Simulation summary

With PBEsol, we obtain for Sb_Rh at the 60° 1/2⟨110⟩ dislocation in Rh in Fm$\bar{3}$m, no. 225 (1/2⟨110⟩(111) slip system, dislocation line along ⟨110⟩, one defect every 8.0 Å along the dislocation) (remark: the same calculation in r2SCAN missed its lab check in other metals) a defect–dislocation binding energy, positive for attraction of 0.65 eV.